Computed values

Within r2SCAN+D3(BJ), AsGaO3 (P4mm) is found to have a formation energy per atom of -1.36 eV per atom.

Within DFT-PBEsol, Pd4Ni4Si3Ge (I4mm) is found to have a formation energy per atom of -0.67 eV per atom.

BeZnSeTe (Ima2) was studied in r2SCAN+D3(BJ), where its formation energy per atom equals -0.62 eV per atom.

ordered Al2Te0.75Se0.25 (Amm2) was studied in hybrid DFT (HSE06) (remark: doubtful: it includes the strain energy of another functional's geometry), where its formation energy per atom equals -0.02 eV per atom.

Within PET-OMat-S (machine-learned potential), Zr4MoIr3 (I4/mmm) is found to have a formation energy per atom of -0.72 eV per atom.

Within RPA@r2SCAN, Ti2Nb2C3 (C2/m) is found to have a formation energy per atom of -0.78 eV per atom.

Within PBEsol+D3(BJ), Ca4CdPb2 (R-3m) is found to have a formation energy per atom of -0.55 eV per atom.

Within MS-PBEl, Mg2AgAl (P63/mmc) is found to have a formation energy per atom of -0.13 eV per atom.